Computed values

| formula | space group | system | functional | remark | result |
|---|---|---|---|---|---|
| orthorhombic BaSr3Pt3Au2 | Cmcm, orthorhombic | - | r2SCAN | - | volume per atom 27 Å^3/atom |
| triclinic Cd3MnFe4Ga4S16 | P1, triclinic | - | r2SCAN | - | mass density 3.72 g/cm³; signed distance to the hull of all other phases (positive above) 25 meV/atom; cohesive energy (E_coh) 3.72 eV per atom |
| Ti2ON2 | Iba2 | (110) surface | r2SCAN | - | E_surf 1.4 J/m^2 |
| La8Fe4Ti4SiAs3N12 | P4mm | - | r2SCAN | - | bulk modulus K 112 GPa |
| monoclinic Ba2CrMnRu2H12 | Pc, monoclinic | - | r2SCANh | - | mass density 4.80 g/cm³; signed distance to the hull of all other phases (positive above) -1 meV/atom |
| CuTiS2 | Pm | - | r2SCAN+rVV10 | - | net magnetic moment μ 0.2 μB/atom |
| rhombohedral K3CaY3Te7 | R3m, rhombohedral | (0001) surface | r2SCAN+rVV10 | may be polar | E_surf 0.5 J/m^2 |
| monoclinic Ag2RhSiSe5 | C2/m, monoclinic | - | r2SCAN+rVV10 | - | formation energy from the elements -0.4 eV per atom |
| tetragonal Zn2AlP5 | I-4, tetragonal | - | LAK | - | net magnetic moment μ 0.0 μB/atom |
| MnF3 | C2/c | u: 6.0, double counting: following, bands: r2scan, kelvin: 600 | r2SCAN+DMFT at 600 K with U = 6 eV, paramagnetic | - | Eg (DMFT, paramagnetic) 2.3 eV; largest long-time local moment (z component, paramagnetic DMFT) 3.91 μ_B; largest single-axis instantaneous local moment from dynamical mean-field theory 3.96 μ_B |
| cubic Ca3Sc | I-43m, cubic | - | r2SCAN | - | computed VBM–CBM gap 0.0 eV |
| triclinic Li4CrNbW2O12 | P1, triclinic | - | r2SCAN+U | - | transport spin polarization for the optimal current direction 0.00 %; maximum altermagnetic splitting ΔE_max 0.00 eV; mean altermagnetic spin-splitting energy ⟨ΔE⟩ 0.000 eV |